DFT results

monoclinic BaBi2O4 in #12, under biaxial strain of +2.4% in the (100) plane | PET-OMAD-S+D3(BJ) (machine-learned potential) | atomic volume 18.1 Å³/atom
MgLu2O4 in Imma | r²SCAN+D3(BJ)-ATM | enthalpy of formation -3.52 eV/atom
BaHfBi2 in R-3m, +1% biaxial strain in the (0001) plane | PBEsol | mean density of states in a window of roughly ±0.2 eV centred on EF 0.249 states/eV per atom | average electron speed at the Fermi level 5.701 10⁵ m/s | strain energy Es 1.293 meV atom⁻¹ | average in-plane normal stress (+ tensile, − compressive) 0.596 GPa
tetragonal cesium azide in #123 | PET-OMat-S (machine-learned potential) | enthalpy of formation -0.23 eV/atom [lab value: CsN3 (I4/mcm): formation enthalpy -9.92 kJ/mol, or -0.0257 eV/atom]